According to PBEsol, Ga2B2P3Sb in No. 160 (+3% biaxial strain parallel to (0001)) (remark: doubtful: the gap is so narrow that the bands may be inverted) has a mean electron mass of 0.19 m_e.
According to SCAN+rVV10, UO3 in P6/mmm (remark: doubtful) has a mean electron mass of 1.91 m_e.
At the r²SCAN level, AuBGeS4 in I-4 shows a mean electron mass of 0.28 m_e.
According to TASK, CaBi2HfO6 in No. 146 has a mean electron mass of 0.89 m_e.
According to r²SCAN, ZrS2O8 in No. 12 has a mean electron mass of 2.13 m_e.
At the TASK level, 1T-hafnium disulfide (under uniaxial strain of +2% in the [0001] direction, other dimensions fixed) shows a mean electron mass of 0.63 m_e.
At the r2SCAN-L level, B2SbAs in Cm (+1% uniaxial strain along [100]) shows a mean electron mass of 0.30 m_e.
At the PBEsol level, Sc3BiO7 in No. 63 shows a mean electron mass of 0.67 m_e.